LaYNi4Ga2 (space group P-6m2, #187), under biaxial strain of +3.6% in the (0001) plane / LDA / theoretical Eg: 0.00 eV
Mo4Ru2NiAl9 (space group P4mm, #99) / PET-OMat-S (machine-learned potential) / E_form: -0.22 eV atom⁻¹
KCO2H (space group Cmcm), +1% biaxial strain in the (100) plane / AM05 / hole effective mass mh* harmonically averaged over directions: 2.635 mₑ
LaNi4Ga2Al (space group R-3m, #166) / PBEsol / electronic DOS in a window of about ±0.2 eV centered on the Fermi energy: 0.627 states/eV per atom
SbCl5 (space group P63/mmc, #194), under an applied pressure of 1.5 GPa / rev-vdW-DF2 (remark: doubtful) / hole effective mass mh* harmonically averaged over directions: 3.163 mₑ
beta-cristobalite SiO2 (space group I-42d, #122), (100) plane strained biaxially by +2.4%, remaining dimensions unchanged / HSE06 / mean distance to the closest neighbouring atom: 1.610 Å / min. O–1NN distance: 1.607 Å / longest O bond length in the first coordination shell: 1.614 Å
CuSbN2 (space group I-42d, #122) / vdW-DF2 (remark: without LO-TO splitting) / highest Γ-point phonon frequency: 512 1/cm
MgPbSn2Te4 (space group Imma, #74), Imma ordering, 62% unlike pairs / PET-OMAD-S (machine-learned potential) / polycrystalline shear wave velocity: 1.850 km/s / Debye temperature ΘD from the average sound velocity: 196.1 K